{"compound": "LiSc2BiO6", "space_group": "#146", "system": "R3 configuration, 25% heteroatomic pairs", "method": "DFT (LDA)", "remark": "doubtful: it includes the strain energy of another functional's geometry", "energy relative to the R3 order with 100% unlike pairs [meV/atom]": -20.63}
{"compound": "SnZnGe2O6", "space_group": "#146", "system": "R3 configuration, 42% heteroatomic pairs", "method": "SevenNet-l3i5 (machine-learned potential)", "energy relative to the R3 order with 100% unlike pairs [meV/atom]": -198.6}
{"compound": "NiGaSi2O6", "space_group": "#146", "system": "R3 configuration, 23% heteroatomic pairs", "method": "DFT-r2SCAN", "remark": "doubtful: a label or description may not fit the structure that was computed", "energy relative to the R3 order with 100% unlike pairs [meV/atom]": -72.21}
{"compound": "Mg2YAsO6", "space_group": "R3", "system": "R3 order with 46% unlike pairs", "method": "DFT-HSE06", "energy relative to the R3 order with 100% unlike pairs [meV/atom]": -15.59}
{"compound": "Al2PbZrO6", "space_group": "R3", "system": "R3 order with 50% unlike pairs", "method": "SevenNet-l3i5 (machine-learned potential)", "energy relative to the R3 order with 100% unlike pairs [meV/atom]": 45.68}